Computed values

Formula & System & Method & Remark & Shortest Mo–Ir bond length at the Mo(bottom)/Ir(top) interface [angstrom] \\
\hline
the bcc Mo(110) / fcc Ir(111) junction & the lowest in energy of 3 small samples, listed from the bottom up, matched at 14:15 surface cells, strained by up to 1.1%, each crystal's close-packed rows turned from the last one's by 11°, with about 25% of the atoms exchanged at random between the two interfacial planes & DFT-r2SCAN & the mixing is imposed, and needn't be stable & 2.43 \\